First-principles data

formula; system; theory; remark; result
the reaction (CH3)3CNH2* → CH3C(CH2)(CH3)NH2* + H* on Ru(0001) precovered with 0.6 cymene per nm²; 1.59 nm² cell, cymene: p-cymene; harmonic transition-state theory on optB88-vdW//rev-vdW-DF2; "the same calculation in rev-vdW-DF2 missed its lab check on clean surfaces' barriers; any barrier to entering the layer is left out; may be too fast, as any rise to the separated fragments isn't counted"; log10 of the reaction probability per collision from the gas (300 °C, if the layer doesn't block it) 0.0
monoclinic zirconium(IV) oxide; substitutional Co impurity at the Zr site (Co_Zr), charge +2, spin 5/2, about C1 symmetry, nucleus: Zr with 7 O at 2.02 to 2.28 Å, 3.93 Å from the atom with the most spin; HSE06; "hardly checked against measurements for such a metal; a lower, rearranged state exists; the ground state is unsure; the isotropic part is numerically unsure by about 3 MHz; the isotropic part lacks core polarization"; "principal ⁹¹Zr hyperfine value (smallest in size) 3.76 MHz; principal ⁹¹Zr hyperfine value (middle in size) 4.14 MHz; principal ⁹¹Zr hyperfine value (largest in size) 4.25 MHz"
Ir interstitial in a-WO3; averaged over the lowest-energy site in each cell; r²SCAN; "not checked against measurements; a learned potential made the glass; charge or spin leaves the guest in some cells; an electronic state is unsure"; transition level above valence band (+2/+1) 2.28 eV
reaction AlH3(N(CH3)3)* → AlH2(N(CH3)3)* + H* on Mo(110) precovered with 2.9 (CH3)3CN per nm²; slab area 1.75 × 10⁻¹⁴ cm² per cell; r2SCAN+rVV10//rev-vdW-DF2; "the same calculation in rev-vdW-DF2 missed its lab check on clean surfaces' barriers; the clean surface's cell may differ in width"; energy of the transition state less that on the clean surface, both relative to the gas 1.00 eV